First-principles data

Formula, Symmetry, System, Functional, Remark, Result
tetragonal BaTiO3, P4mm, "interstitial Ni, in the growth that favours it most, with chemical potentials relative to the elements of 0 eV for Ni", r2SCAN with HSE06 band edges, the perfect host is probably unstable at 0 K; not converged with the cell's size; a lower state may be missing; not checked against measurements, formation energy in the +4 charge state with the Fermi level at the valence band maximum -3.59 eV
MgO, -, "Au at the Mg position (Au_Mg), under the most favourable growth conditions for the dopant, Δμ_Au = 0 eV and Δμ_Mg = -4.85 eV relative to the elemental phases", r2SCAN with HSE06 band edges, not checked against measurements, formation energy in the +2 charge state with the Fermi level at the valence band maximum -0.48 eV; formation energy in the +1 charge state with the Fermi level at the valence band maximum 0.94 eV; formation energy in the 0 charge state with the Fermi level at the valence band maximum 3.55 eV; formation energy in the -1 charge state with the Fermi level at the valence band maximum 7.13 eV; formation energy in the -2 charge state with the Fermi level at the valence band maximum 13.70 eV; formation energy with the Fermi level at midgap 3.55 eV
InAs, -, "Sb at the As position (Sb_As), under the most favourable growth conditions for the dopant, Δμ_Sb = -0.41 eV and Δμ_As = -0.72 eV relative to the elemental phases", r2SCAN+rVV10 with HSE06 band edges, not checked against measurements, formation energy in the 0 charge state with the Fermi level at the valence band maximum 0.17 eV; formation energy with the Fermi level at midgap 0.17 eV
zinc-blende CdS, F-43m, "F at the S position (F_S), under the most favourable growth conditions for the dopant, Δμ_F = -3.75 eV and Δμ_S = -1.61 eV relative to the elemental phases", r2SCAN with HSE06 band edges + a hydrogenic model with r2SCAN's band mass, not converged with the cell's size; not checked against measurements, formation energy in the 0 charge state with the Fermi level at the valence band maximum 1.38 eV
cubic SrTiO3, Pm-3m, "F at the O position (F_O), under the most favourable growth conditions for the dopant, Δμ_F = -5.22 eV and Δμ_O = -4.68 eV relative to the elemental phases", r2SCAN with HSE06 band edges, not checked against measurements, formation energy in the +1 charge state with the Fermi level at the valence band maximum -3.25 eV; formation energy with the Fermi level at midgap -1.58 eV
alpha-Ga2O3, R-3c, "As at the O position (As_O), μi = μi(pure element) for every species", HSE, an unsure finite-size correction; not checked against measurements, formation energy in the +7 charge state with the Fermi level at the valence band maximum -5.77 eV
rhombohedral GeTe, -, "Si interstitial (Si_i), under the most favourable growth conditions for the dopant, Δμ_Si = -0.11 eV relative to the elemental phase", r2SCAN+rVV10 with HSE06 band edges, a lower state may be missing; not checked against measurements, formation energy in the +1 charge state with the Fermi level at the valence band maximum 2.38 eV; formation energy in the -1 charge state with the Fermi level at the valence band maximum 2.93 eV; formation energy in the -2 charge state with the Fermi level at the valence band maximum 3.30 eV
ceria (CeO2), Fm-3m, "interstitial Al, with chemical potentials relative to the elements of 0 eV for Al", r2SCAN with HSE06 band edges + a polaron self-interaction correction, a lower state may be missing; not checked against measurements, formation energy in the +2 charge state with the Fermi level at the valence band maximum -5.03 eV
GaSb, -, "F at the Sb position (F_Sb), under the most favourable growth conditions for the dopant, Δμ_F = -3.93 eV and Δμ_Sb = -0.42 eV relative to the elemental phases", r2SCAN+rVV10 with HSE06 band edges, an unsure finite-size correction; not checked against measurements, formation energy in the 0 charge state with the Fermi level at the valence band maximum 2.52 eV; formation energy in the -2 charge state with the Fermi level at the valence band maximum 3.38 eV; formation energy in the -4 charge state with the Fermi level at the valence band maximum 5.63 eV; formation energy with the Fermi level at midgap 2.50 eV
ordered In0.125Al0.875N, Cm, "C at the N position (C_N), ordered alloy structure, 2a position with 4 bonds to Al averaging 1.92 Å in the host, μ − μ(element) = 0 eV for C and -0.2 eV for N", r2SCAN with HSE06 band edges, the defect may not keep this charge in a larger cell; an unsure finite-size correction; not checked against measurements, formation energy in the +5 charge state with the Fermi level at the valence band maximum 3.46 eV
ZrO2, Pca21, "K on Zr's site, in the growth that favours it most, with chemical potentials relative to the elements of -2.23 eV for K and -8.99 eV for Zr", r2SCAN with HSE06 band edges + a polaron self-interaction correction, not checked against measurements, formation energy in the -2 charge state with the Fermi level at the valence band maximum 8.24 eV
sinoite (Si2ON2), -, "B at the Si position (B_Si), under the most favourable growth conditions for the dopant, Δμ_B = -1.72 eV and Δμ_Si = -1.69 eV relative to the elemental phases", r2SCAN with HSE06 band edges + a polaron self-interaction correction, not checked against measurements, formation energy in the 0 charge state with the Fermi level at the valence band maximum 3.20 eV
GeAsSe, Pnna, "interstitial Fe, in the growth that favours it most, with chemical potentials relative to the elements of -0.28 eV for Fe", r2SCAN+rVV10 with HSE06 band edges, a lower state may be missing; the defect may not keep this charge in a larger cell; not checked against measurements, formation energy in the -4 charge state with the Fermi level at the valence band maximum 11.74 eV
trigonal Te, P3_121, "Al interstitial (Al_i), under the most favourable growth conditions for the dopant, Δμ_Al = -1.34 eV relative to the elemental phase", r2SCAN+rVV10 with HSE06 band edges, an unsure finite-size correction; a lower state may be missing; not converged with the cell's size; not checked against measurements, formation energy in the -3 charge state with the Fermi level at the valence band maximum 4.46 eV
HfSiO4, I41/amd, "Sn on Hf's site, in the growth that favours it most, with chemical potentials relative to the elements of -3.41 eV for Sn and -9.45 eV for Hf", r2SCAN with HSE06 band edges, not checked against measurements, formation energy in the 0 charge state with the Fermi level at the valence band maximum 0.82 eV; formation energy in the -1 charge state with the Fermi level at the valence band maximum 5.95 eV; formation energy in the -2 charge state with the Fermi level at the valence band maximum 11.00 eV; formation energy with the Fermi level at midgap 0.82 eV
diamond cubic Si, Fd-3m, "Au on Si's site, in the growth that favours it most, with chemical potentials relative to the elements of -0.02 eV for Au and 0 eV for Si", r2SCAN with HSE06 band edges, not checked against measurements, formation energy in the +1 charge state with the Fermi level at the valence band maximum 1.29 eV; formation energy in the 0 charge state with the Fermi level at the valence band maximum 1.71 eV; formation energy in the -1 charge state with the Fermi level at the valence band maximum 2.53 eV; formation energy in the -2 charge state with the Fermi level at the valence band maximum 4.02 eV; formation energy with the Fermi level at midgap 1.71 eV